First-principles data

In4SOTe4 in #44; HSE06; average electron effective mass: 0.23 m_e